## free pair of neutral palladium and tungsten atoms, lowest electronic state identified
scalar-relativistic r2SCAN results
energy gap between the two lowest electronic configurations found at 1.6 Å: 0.14 eV
energy gap between the two lowest electronic configurations found at 1.8 Å: 0.56 eV
energy gap between the two lowest electronic configurations found at 2 Å: 0.22 eV
energy gap between the two lowest electronic configurations found at 2.2 Å: 0.03 eV

## free pair of neutral boron and rubidium atoms, lowest electronic state identified
scalar-relativistic r2SCAN results
energy gap between the two lowest electronic configurations found at 0.125 Å: 0.38 eV
energy gap between the two lowest electronic configurations found at 0.15 Å: 0.28 eV
energy gap between the two lowest electronic configurations found at 0.2 Å: 0.28 eV
energy gap between the two lowest electronic configurations found at 0.25 Å: 0.20 eV
energy gap between the two lowest electronic configurations found at 0.3 Å: 0.15 eV
energy gap between the two lowest electronic configurations found at 0.35 Å: 0.51 eV

## free pair of neutral boron and bismuth atoms, lowest electronic state identified
scalar-relativistic r2SCAN results
energy gap between the two lowest electronic configurations found at 0.2 Å: 0.52 eV
energy gap between the two lowest electronic configurations found at 0.25 Å: 0.57 eV
energy gap between the two lowest electronic configurations found at 1.6 Å: 0.79 eV
energy gap between the two lowest electronic configurations found at 1.8 Å: 0.09 eV
energy gap between the two lowest electronic configurations found at 2 Å: 0.69 eV

## free pair of neutral rhenium and gold atoms, lowest electronic state identified
scalar-relativistic r2SCAN results
energy gap between the two lowest electronic configurations found at 0.5 Å: 0.28 eV
energy gap between the two lowest electronic configurations found at 0.6 Å: 0.28 eV
energy gap between the two lowest electronic configurations found at 0.7 Å: 0.19 eV
energy gap between the two lowest electronic configurations found at 0.8 Å: 0.50 eV
energy gap between the two lowest electronic configurations found at 0.9 Å: 0.39 eV
energy gap between the two lowest electronic configurations found at 1 Å: 0.30 eV

## free pair of neutral copper and mercury atoms, lowest electronic state identified
scalar-relativistic r2SCAN results
energy gap between the two lowest electronic configurations found at 0.4 Å: 0.85 eV
energy gap between the two lowest electronic configurations found at 0.45 Å: 0.05 eV
energy gap between the two lowest electronic configurations found at 0.8 Å: 0.91 eV
energy gap between the two lowest electronic configurations found at 0.9 Å: 0.18 eV
energy gap between the two lowest electronic configurations found at 1 Å: 0.02 eV
energy gap between the two lowest electronic configurations found at 1.1 Å: 0.52 eV

## free pair of neutral lanthanum and platinum atoms, lowest electronic state identified
scalar-relativistic r2SCAN results
energy gap between the two lowest electronic configurations found at 1.8 Å: 0.34 eV
energy gap between the two lowest electronic configurations found at 2 Å: 0.57 eV
energy gap between the two lowest electronic configurations found at 2.2 Å: 0.47 eV

## an isolated pair of neutral Zn and Ag atoms, lowest electronic state found
scalar-relativistic r2SCAN results
energy gap between the two lowest electronic configurations found at 0.9 Å: 0.41 eV
energy gap between the two lowest electronic configurations found at 1 Å: 0.20 eV
energy gap between the two lowest electronic configurations found at 1.1 Å: 0.31 eV
energy gap between the two lowest electronic configurations found at 1.2 Å: 0.41 eV
energy gap between the two lowest electronic configurations found at 1.3 Å: 0.71 eV
energy gap between the two lowest electronic configurations found at 1.4 Å: 0.93 eV

## free pair of neutral argon and tungsten atoms, lowest electronic state identified
scalar-relativistic r2SCAN results
energy gap between the two lowest electronic configurations found at 0.3 Å: 0.73 eV
energy gap between the two lowest electronic configurations found at 0.35 Å: 0.47 eV
energy gap between the two lowest electronic configurations found at 0.5 Å: 0.99 eV
energy gap between the two lowest electronic configurations found at 0.6 Å: 0.34 eV
energy gap between the two lowest electronic configurations found at 0.7 Å: 0.14 eV
energy gap between the two lowest electronic configurations found at 0.8 Å: 0.98 eV